{"formula": "SnHg7", "sg": "No. 225", "xc": "HSE12", "remark": "without LO-TO splitting", "highest Γ-point phonon frequency [cm-1]": 88}
{"formula": "Nb2HfN", "sg": "No. 129", "xc": "r²SCAN", "remark": "without LO-TO splitting", "highest Γ-point phonon frequency [cm-1]": 548}
{"formula": "InRu2Y3", "sg": "No. 123", "case": "(110)-plane biaxial strain: -1%", "xc": "r²SCAN", "cell length a [Å]": 3.464, "c [Å]": 10.85, "density ρ [g/cm³]": 7.447, "mean nearest-neighbor separation [Å]": 2.960, "shortest bond length from Y to its first coordination sphere [Å]": 2.887, "longest Y–X distance (X = first-shell neighbor) [Å]": 3.464}
{"formula": "ordered Ti0.5Hf0.5Si", "sg": "No. 26", "case": "in the TiNbSi2 lattice", "xc": "vdW-DF3-opt1", "DOS within ~0.2 eV of EF [states/eV per atom]": 0.251}
{"formula": "Mg9InAl2", "sg": "P4/mmm", "xc": "r²SCAN", "ΔEf [eV per atom]": 0.0}
{"formula": "BiNb2Cs3O9", "sg": "No. 164", "xc": "B3PW91", "computed band gap [eV]": 2.0}
{"formula": "MgInGa4S8", "sg": "F-43m", "case": "-3% uniaxial strain along [111]", "xc": "HSE06", "volume [Å^3/atom]": 20}
{"formula": "Ag2Y3Lu", "sg": "No. 123", "xc": "rSCAN", "DOS within ~0.2 eV of EF [states/eV per atom]": 0.940}